Within DFT-HSE06, In2AlP3 (space group Imm2) is found to have a calculated E_g (direct) of 2.14 eV, a calculated E_g^SOC of 2.13 eV, a density of 4.07 g/cm³ and an energy relative to competing phases of 8 meV atom⁻¹.
RuSb3O7 (space group C2) was studied in DFT-HSE06, where its calculated E_g (direct) equals 1.01 eV.
Cs2HgSiTe4 (space group I-42m) was studied in r2SCANh, where its calculated E_g (direct) equals 2.14 eV, its calculated E_g^SOC equals 1.57 eV, its density equals 5.34 g/cm³ and its energy relative to competing phases equals 19 meV atom⁻¹.
Within DFT-HSE06, BeIn2O4 (space group Pnma) is found to have a calculated E_g (direct) of 3.38 eV.